{"compound": "MgZnSe2", "space_group": "R3m", "method": "DFT-PBEsol", "ΔEf [eV/atom]": -0.92}
{"compound": "scandium aluminate (ScAlO₃)", "space_group": "R32, #155", "method": "DFT-PBEsol", "ΔEf [eV/atom]": -3.30}
{"compound": "Cd₄Mg₂SeS₅", "space_group": "P3m1, #156", "method": "DFT (LDA)", "ΔEf [eV/atom]": -0.95}
{"compound": "ordered Hf₀.₂₅Zr₀.₇₅S₂", "space_group": "I4̄2m, #121", "method": "DFT (LDA)", "remark": "doubtful: it includes the strain energy of another functional's geometry", "ΔEf [eV/atom]": -1.53}
{"compound": "Ag2MnSn2F14", "space_group": "C2/m", "method": "PBE+U", "ΔEf [eV/atom]": -2.39}
{"compound": "β-indium monoselenide", "method": "PBE+D3(BJ)", "ΔEf [eV/atom]": -0.48, "measured": "InSe (phase not stated): formation enthalpy = -28.2 kcal/mol (298 K, combustion calorimetry)"}
{"compound": "InAuCuSn", "space_group": "P3m1, #156", "method": "DFT (LDA)", "remark": "doubtful: it includes the strain energy of another functional's geometry", "ΔEf [eV/atom]": -0.17}
{"compound": "ordered In₀.₆₂₅Sc₀.₃₇₅N", "space_group": "Cmm2, #35", "method": "SevenNet-l3i5 (machine-learned potential)", "ΔEf [eV/atom]": -0.57}
{"compound": "BST50 (BaSrTi₂O₆)", "space_group": "Pmm2, #25", "method": "r2SCAN+rVV10", "ΔEf [eV/atom]": -3.52}
{"compound": "AsFeNi₂O₆", "space_group": "R3, #146", "method": "DFT-PBE", "ΔEf [eV/atom]": -0.94}
{"compound": "Ba2SnGeF8", "space_group": "P4mm", "method": "rVV10", "ΔEf [eV/atom]": -3.22}
{"compound": "ordered Hf₀.₆Ti₀.₄N", "space_group": "I4/mmm, #139", "method": "LAK", "ΔEf [eV/atom]": -1.82}
{"compound": "InGaSb2", "space_group": "Pmmn", "method": "DFT-PBE", "remark": "doubtful: it includes the strain energy of another functional's geometry", "ΔEf [eV/atom]": 0.10}
{"compound": "ordered W₀.₅Mo₀.₅Te₂", "space_group": "P2₁/m, #11", "method": "LAK", "remark": "doubtful: it includes the strain energy of another functional's geometry", "ΔEf [eV/atom]": -0.05}
{"compound": "Sn₅Te₄", "space_group": "I4/mmm, #139", "method": "DFT-PBEsol", "ΔEf [eV/atom]": -0.07}
{"compound": "TaSi₄C₅", "space_group": "P3m1, #156", "method": "PET-OMat-S (machine-learned potential)", "ΔEf [eV/atom]": -0.11}
{"compound": "WC-type vanadium nitride", "space_group": "P6̄m2, #187", "method": "DFT-PBE", "ΔEf [eV/atom]": -1.20, "measured": "VN (cubic, Fm-3m): formation enthalpy = -217 kJ/mol, or -1.12 eV/atom"}
{"compound": "ordered Ge₀.₅Si₂.₅N₄", "space_group": "Pm, #6", "method": "MACE-MPA-0 (machine-learned potential)", "ΔEf [eV/atom]": -0.98}
{"compound": "Al2SbCl", "space_group": "R-3m", "method": "DFT-PBEsol", "ΔEf [eV/atom]": -0.09}
{"compound": "PbCaZr₂O₆", "space_group": "P4/mmm, #123", "method": "DFT-PBEsol", "remark": "doubtful: it includes the strain energy of another functional's geometry", "ΔEf [eV/atom]": -2.86}
{"compound": "Mg₂CdZnO₄", "space_group": "P4/mmm, #123", "method": "revTPSS", "remark": "doubtful: it includes the strain energy of another functional's geometry", "ΔEf [eV/atom]": -1.88}
{"compound": "PbSiCSn", "space_group": "P3m1, #156", "method": "DFT (r2SCAN)", "ΔEf [eV/atom]": 0.55}
{"compound": "NaBiTi2O6", "space_group": "Fm-3m", "method": "DFT-PBEsol", "ΔEf [eV/atom]": -2.43}
{"compound": "ThCoSn₄", "space_group": "Cmcm, #63", "method": "DFT-PBEsol", "remark": "doubtful: it relaxed to a cell whose proportions differ from the given one's by over 8%", "ΔEf [eV/atom]": -0.33}